Computed values

formula	space group	functional	density [g/cm³]	formation energy ΔE$_{cp}$ relative to the most competing phases [meV atom⁻¹]	crystal binding energy relative to isolated atoms [eV atom⁻¹]
Li$_{4}$MnN$_{5}$	P$\bar{3}$, trigonal	DFT (PBE)	1.90	145	3.97